Simulation summary

* ordered Sb2S0.5Te2.5, As incorporated on the Te sublattice (As_Te) (site 3 of 3) in a sheet, 1 in every 10 substituted: DFT (LDA) (remark: doubtful: it includes the strain energy of another functional's geometry) substitution energy E_sub 0.72 eV
* AlNbC2 (#166), (11-20)-oriented surface, d_slab = 9.3 Å: DFT (LDA) D(E) averaged from about 0.2 eV below to about 0.2 eV above E_F 0.293 states/eV per atom
* RbCaCO3F (#187), (11-20)-oriented surface, d_slab = 12.8 Å: GAM IP 5.36 eV
* Ti3MoC3N (#160): DFT-PBEsol calculated electronic band gap 0.00 eV